NaLa(CO3)2 [Pmc21] by r²SCAN -> mean vibrational wavenumber of the Na sublattice 190 cm^-1, mean vibrational wavenumber of the La sublattice 135 cm^-1, mean vibrational wavenumber of the C sublattice 1009 cm^-1, mean vibrational wavenumber of the O sublattice 497 cm^-1
NbFeRuGa intermetallic [No. 216] by r²SCAN -> mean vibrational wavenumber of the Nb sublattice 199 cm^-1, mean vibrational wavenumber of the Fe sublattice 217 cm^-1, mean vibrational wavenumber of the Ru sublattice 196 cm^-1, mean vibrational wavenumber of the Ga sublattice 188 cm^-1
Ag₂HgSnTe₂Se₂ [No. 5] by r²SCAN+rVV10 -> mean vibrational wavenumber of the Ag sublattice 76 cm^-1, mean vibrational wavenumber of the Hg sublattice 55 cm^-1, mean vibrational wavenumber of the Sn sublattice 131 cm^-1, mean vibrational wavenumber of the Te sublattice 107 cm^-1, mean vibrational wavenumber of the Se sublattice 141 cm^-1
cesium thallium oxide CsTlO₂ [No. 166] by r²SCAN -> mean vibrational wavenumber of the Cs sublattice 85 cm^-1, mean vibrational wavenumber of the Tl sublattice 99 cm^-1, mean vibrational wavenumber of the O sublattice 299 cm^-1